DFT results

Calculations on MoO2Br2* → MoO2Br* + Br* on Mo(110) already carrying 6.2 × 10¹⁴ O adatoms/cm² (1.12 nm² surface supercell) with optB88-vdW//rev-vdW-DF2 (remark: the same calculation in rev-vdW-DF2 missed its lab check on clean surfaces' barriers; the layer rearranges into a higher form than its reference, and a lower one may exist; it may split as it lands) yield an activation barrier from the adsorbed reactant of 0.36 eV.

Calculations on the reaction Ir(C2H4)(Cp)* → Ir(C2H4)* + (Cp)* on Ir(111) with optB88-vdW//rev-vdW-DF2 (remark: the same calculation in rev-vdW-DF2 missed its lab check; the barrier may be far too high, as the path may not begin at the reactant's lowest pose; DFT didn't follow the whole path) yield an activation barrier from the adsorbed reactant of 0.72 eV.